Simulation summary

crystal  case  theory  remark  segregation energy relative to an interstitial site in bulk TaN (negative = favourable) [eV]
interstitial Cu at the (10-12) twin boundary in WC-type TaN  most stable interstitial site, one solute atom per 0.69 nm²  r2SCAN  not checked against measurements  -5.35